[rSCAN] ScAu3 (Pmmn): DOS within ~0.2 eV of E_F = 0.384 states/eV per atom
[r2SCAN] Sc₃CoCu₂ (Cmmm): DOS within ~0.2 eV of E_F = 0.626 states/eV per atom, near-E_F spin polarization = 1.68 %, largest atomic spin magnetic moment = 1.068 Bohr magnetons
[PBEsol] RhZnSn (F4̄3m), (110) surface plane, film 4.3 angstroms in thickness (remark: doubtful): DOS within ~0.2 eV of E_F = 0.401 states/eV per atom
[HSE06] La₅PtZn₄ (P4/mmm), (101) surface plane, film 14.5 angstroms in thickness: DOS within ~0.2 eV of E_F = 0.788 states/eV per atom
[r2SCAN] Mg2ZrIr3 (Cmmm), (010) surface, 20.1 Å film: DOS within ~0.2 eV of E_F = 0.399 states/eV per atom
[HSE06] Sc₃Pt₂, (101̄0) thin film, approximately 12 Å thick, with Ni on the outermost Pt sites: DOS within ~0.2 eV of E_F = 0.587 states/eV per atom
[HSEsol] PtNiAl₂, (110) thin film, ~8 Å thick (remark: doubtful): DOS within ~0.2 eV of E_F = 0.306 states/eV per atom
[r2SCAN] Sc₂ZrGa₂, (101) thin film, approximately 12 Å thick, indexed in the unit cell of the ordered structure: DOS within ~0.2 eV of E_F = 1.011 states/eV per atom
[r2SCAN] MgSn₂ (C2/m), (100) surface plane, film 9.5 angstroms in thickness: DOS within ~0.2 eV of E_F = 0.431 states/eV per atom
[N12] HfPd5Cu2 (I4/mmm), (100) surface, 10.0 Å film: DOS within ~0.2 eV of E_F = 0.255 states/eV per atom
[PBEsol] AgIn4 (I4/m), (001) surface, 4.9 Å film (remark: doubtful): DOS within ~0.2 eV of E_F = 0.664 states/eV per atom
[r²SCAN+SOC] Nb₄B₂SnS (P6̄m2), (112̄0) surface plane, film 6.6 angstroms in thickness: DOS within ~0.2 eV of E_F = 0.593 states/eV per atom
[optB88-vdW] Ca₂Pt₂Pd₂P₃ (I4̄m2), (100) surface plane, film 8.2 angstroms in thickness: DOS within ~0.2 eV of E_F = 0.498 states/eV per atom
[vdW-DF3-opt1] Nb2Te (P4/nmm), sheet, 2 layers: DOS within ~0.2 eV of E_F = 0.749 states/eV per atom
[r2SCAN] TiNb₂Ru₆Al₃ (Immm), (001) surface plane, film 6.5 angstroms in thickness (remark: doubtful): DOS within ~0.2 eV of E_F = 0.612 states/eV per atom
[HSE03] Ca₂In₂Bi₃ (C2/m), (110) surface plane, film 8.7 angstroms in thickness: DOS within ~0.2 eV of E_F = 0.484 states/eV per atom